First-principles data

We ran r2SCAN with spin–orbit coupling on ordered W₀.₂₅Mo₀.₇₅SeS (space group P3m1) and found that its hole-band spin splitting is 470 meV.
When WMoTe4 (space group P-6m2) is calculated with r2SCAN with spin–orbit coupling, the hole-band spin splitting is 570 meV.